Compound	Symmetry	Case	Method	Remark	Result
trigonal Sc<sub>2</sub>InN<sub>3</sub>	#164	(10-10) in-plane biaxial strain of +1%	PBEsol	-	hole mass (harmonic mean over directions) 0.419 m_e; energy relative to the unstrained cell 3.031 meV/atom; mean in-plane stress, positive in tension 4.139 GPa
monoclinic Ga<sub>5</sub>AlSb<sub>6</sub>	#8	-	PBEsol	doubtful: the gap is so narrow that the bands may be inverted	hole mass (harmonic mean over directions) 0.042 m_e
tetragonal Pb<sub>2</sub>MnHgO<sub>4</sub>	#123	-	RPBE	doubtful: the gap is so narrow that the bands may be inverted	hole mass (harmonic mean over directions) 0.883 m_e
monoclinic InGa<sub>5</sub>N<sub>6</sub>	#8	uniaxial [001] strain of +3%, laterally clamped	r2SCAN	-	hole mass (harmonic mean over directions) 0.417 m_e; energy relative to the unstrained cell 11.49 meV/atom; uniaxial stress, positive in tension 10.21 GPa
tetragonal GeSi<sub>7</sub>	#115	(001) in-plane biaxial strain of -2%	PBE	-	hole mass (harmonic mean over directions) 0.199 m_e; energy relative to the unstrained cell 8.809 meV/atom; mean in-plane stress, positive in tension -3.451 GPa
monoclinic Ga<sub>8</sub>Te<sub>3</sub>Se<sub>3</sub>S<sub>2</sub>	#6	-	r2SCAN+D3(BJ)	-	hole mass (harmonic mean over directions) 0.333 m_e
alarsite (AlAsO<sub>4</sub>)	-	-	PBEsol	doubtful	hole mass (harmonic mean over directions) 4.029 m_e
vacancy-ordered double perovskite Cs<sub>2</sub>TeCl<sub>6</sub>	-	(001) in-plane biaxial strain of +2%	r2SCAN	doubtful	hole mass (harmonic mean over directions) 2.341 m_e